First-principles data

Mo(110) (clean surface), reaction Mo(PhEt)2 → Mo(PhEt)* + PhEt* (Mo(PhEt)2 = bis(ethylbenzene)molybdenum) at a full inhibitor layer of butanal (bound by butanal → C4H7O* + ½ H2; 5.9 per nm²), less one molecule per cell,, 1.54 nm² slab cell, gas phase at 10 Pa
functional: transition-state theory on optB88-vdW//r²SCAN+rVV10
remark: not checked against measurements; a structure isn't fully relaxed; from a constrained structure, not a true saddle; the inhibitors move aside, over an unknown barrier; with estimated vibrations
log10 of the rate constant from the adsorbed state in s⁻¹ at 250 °C: -62.8